First-principles data

tetragonal Ga3InIr4La2 (P-4m2, tetragonal), substitutional Pb impurity at the In site, 1 of 4 replaced / PBEsol / density of states within about 0.4 eV of the Fermi level: 0.496 states/eV per atom
akimotoite (MgSiO3), substitutional Ta impurity at the Mg site, 1 of 8 replaced / r²SCAN / net spin moment of the cell: 3 μB
tetragonal ZrScTe (101) surface (P4/nmm, tetragonal), film thickness 10.9 Å / mBEEF / work function: 3.19 eV
Cs4KAu5 (P4/mmm), (110) surface, 8.8 Å film / PBEsol / surface energy: 0.19 J/m2
rhombohedral CdS (R3m, rhombohedral), neutral O interstitial defect, simulation box of 40 atoms / LDA / calculated widest gap near the Fermi level: 0.302 eV / calculated gap between filled and empty levels: 0.302 eV [measured: undoped CdS (wurtzite, P63mc): band gap = 2.42 eV (at Γ)]
monoclinic AuAg5Pd3Mn2 (Cm, monoclinic) / WC (remark: doubtful: it includes the strain energy of another functional's geometry) / energy of mixing from Mn2Pd3Au6 and Mn2Pd3Ag6 in the C2/m structure: -2.780 meV/atom
tetragonal BiAgRb2Cl6 (100) surface (I4/m, tetragonal), film thickness 3.7 Å / r2SCAN+D3(BJ)-ATM / ionization potential: 5.51 eV
Ca2CdAsSb (Cmc21) / PBEsol / calculated smallest direct gap: 0.720 eV